{"compound": "interstitial F in amorphous In-Zn oxide (In:Zn = 1:1)", "system": "Fermi level at the conduction band minimum, against ½F2", "method": "HISS", "remark": "a learned potential made the glass; not checked against measurements", "standard deviation of the defect formation energy across sites (q = -1) [eV]": 0.33}
{"compound": "N occupying the oxygen site in amorphous 5:1:6 In-Ga-Zn oxide", "system": "Fermi level at Ec, μ referenced to ½E[N2] and ½E[O2]", "method": "DD-PBE0", "remark": "a learned potential made the glass; not checked against measurements, and a related check on crystals missed; a single hole may be bound too weakly", "standard deviation of the defect formation energy across sites (q = 0) [eV]": 0.23}